crystal; symmetry; method; E_hull [meV atom⁻¹]; energy of cohesion [eV per atom]; mass per unit volume [g/cm^3]
C3H10Cd2N2Se2; Cmc21, no. 36; r2SCAN+rVV10; 54; 3.70; 3.19